Calculated properties

compound & symmetry & system & method & remark & result \\
\hline
Pd$_{2}$Ge$_{3}$ & Pnma, #62 & - & rev-vdW-DF2 & - & density of states within about 0.4 eV of the Fermi energy 0.260 states/eV per atom \\
CrIr$_{3}$ & Pmmn, #59 & neutral Ir monovacancy (site 1 of 2), 32-atom cell & GGA-PBEsol & - & density of states within about 0.4 eV of the Fermi energy 0.862 states/eV per atom; DOS spin polarization near E$_{F}$ 3.65 %; net μ$_{spin}$ per cell 0.939 μB; highest spin magnetic moment among all atomic sites 0.452 μB \\
CsCl-type iron monosilicide & - & substitutional Mn on the Fe site, 1 in 16 & r2SCAN+rVV10 & doubtful: the average over energy may be far from the value at the Fermi level itself, and can even change the other way & density of states within about 0.4 eV of the Fermi energy 0.137 states/eV per atom \\
Nb5Si2P & Fmmm & - & HSE & - & density of states within about 0.4 eV of the Fermi energy 0.421 states/eV per atom \\
Mg$_{5}$Ag$_{4}$Cu & P4/mmm, #123 & substitutional Zn on the Ag site (8-fold site), 1 in 16 & BEEF-vdW & - & density of states within about 0.4 eV of the Fermi energy 0.277 states/eV per atom \\
RuRh$_{2}$Pt$_{6}$ & C2/m, #12 & neutral Ru monovacancy, 36-atom cell & r2SCAN+D3(BJ)-ATM+SOC & - & density of states within about 0.4 eV of the Fermi energy 1.342 states/eV per atom \\
CaMg$_{4}$Pd$_{2}$ & P4$_{2}$/mnm, #136 & - & GGA-PBEsol & - & density of states within about 0.4 eV of the Fermi energy 0.429 states/eV per atom; shear modulus (VRH average) 18.23 GPa; polycrystalline Young's modulus (Hill) 49.30 GPa; elastic modulus C$_{11}$ 70.40 GPa; elastic modulus C$_{12}$ 42.01 GPa; elastic modulus C$_{13}$ 49.99 GPa \\
CaPdNiAl$_{5}$ & Imm2, #44 & - & DFT-LDA & - & density of states within about 0.4 eV of the Fermi energy 0.351 states/eV per atom \\
YCu$_{4}$P$_{2}$ & P4$_{2}$/mnm, #136 & - & optB86b-vdW & - & density of states within about 0.4 eV of the Fermi energy 0.281 states/eV per atom \\
Sc$_{3}$CuZn$_{3}$Si$_{2}$ & P$\bar{6}$2m, #189 & - & r2SCAN-L & - & density of states within about 0.4 eV of the Fermi energy 0.312 states/eV per atom \\
NaCrF$_{6}$ & R$\bar{3}$, #148 & substitutional Mn on the Cr site, 1 in 4 & GGA-PBEsol & - & density of states within about 0.4 eV of the Fermi energy 0.516 states/eV per atom; DOS spin polarization near E$_{F}$ 98.38 %; net μ$_{spin}$ per cell 5 μB; highest spin magnetic moment among all atomic sites 1.981 μB \\
Sc$_{2}$PdAg & Fm$\bar{3}$m, #225 & neutral Pd monovacancy, 32-atom cell & HISS & - & density of states within about 0.4 eV of the Fermi energy 0.542 states/eV per atom \\
RuRhAl$_{2}$ & Fm$\bar{3}$m, #225 & substitutional Ir on the Rh site, 1 in 8 & r²SCAN & doubtful & density of states within about 0.4 eV of the Fermi energy 0.368 states/eV per atom \\
Hf2NbSnS8 & P2/m & - & r2SCAN+D3(BJ) & - & density of states within about 0.4 eV of the Fermi energy 0.261 states/eV per atom \\
Nb$_{2}$PtSi$_{2}$ & C2/m, #12 & neutral interstitial O atom, 30-atom cell & HSE12s & doubtful: the average over energy may be far from the value at the Fermi level itself, and can even change the other way & density of states within about 0.4 eV of the Fermi energy 0.327 states/eV per atom \\